DFT results

We ran r2SCAN+rVV10 on ordered RbNaPSe$_3$ [C2/m] and found that its main component V$_{zz}$ of the EFG tensor at Rb is -4.69 ×10²¹ V/m², its EFG asymmetry parameter η at the Rb site is 0.63, its unsigned quadrupole coupling constant (QCC) of Rb is 15.1 MHz, its maximum rubidium nuclear quadrupole resonance (NQR) frequency is 8.05 MHz, its main component V$_{zz}$ of the EFG tensor at Na is 0.045 ×10²¹ V/m² and its EFG asymmetry parameter η at the Na site is 0.53.

We ran DFT (r2SCAN) on Mn$_2$Co$_4$GaGe [R-3m] and found that its main component V$_{zz}$ of the EFG tensor at Mn is 0.05 ×10²¹ V/m², its EFG asymmetry parameter η at the Mn site is 0.00, its unsigned quadrupole coupling constant (QCC) of Mn is 0.375 MHz, its maximum manganese nuclear quadrupole resonance (NQR) frequency is 0.113 MHz, its main component V$_{zz}$ of the EFG tensor at Ga is 0.03 ×10²¹ V/m² and its main component V$_{zz}$ of the EFG tensor at Ge is -0.30 ×10²¹ V/m².

When LaPd$_4$Sb$_2$ [P4$_2$/mnm] is calculated with DFT (r2SCAN), the main component V$_{zz}$ of the EFG tensor at La is 3.87 ×10²¹ V/m², the EFG asymmetry parameter η at the La site is 0.84, the unsigned quadrupole coupling constant (QCC) of La is 19.3 MHz, the maximum lanthanum nuclear quadrupole resonance (NQR) frequency is 3.82 MHz, the main component V$_{zz}$ of the EFG tensor at Pd is 1.86 ×10²¹ V/m² and the EFG asymmetry parameter η at the Pd site is 0.79.

We ran DFT (r2SCAN) on BaSrYNbO$_6$ [P222] and found that its main component V$_{zz}$ of the EFG tensor at Y is -0.52 ×10²¹ V/m², its EFG asymmetry parameter η at the Y site is 0.93, its main component V$_{zz}$ of the EFG tensor at Nb is 0.65 ×10²¹ V/m², its EFG asymmetry parameter η at the Nb site is 0.94, its unsigned quadrupole coupling constant (QCC) of Nb is 4.99 MHz and its maximum niobium nuclear quadrupole resonance (NQR) frequency is 0.770 MHz.